Computed values

Calculations on a surface Rh atom (bonded to 9 Rh, and to Ti of the adsorbate; level with the adsorbate-free surface's top heavy atom) beside intact adsorbed TiCl4 on bare Rh(111) surface (coverage 1.01 per nm²) with r2SCAN+rVV10 yield a d_min(Rh–Rh) of 2.65 Å, a largest bond length d(Rh–Rh) of 2.73 Å and a distance from surface Rh to the bonded Ti atom of the adsorbate of 2.12 Å.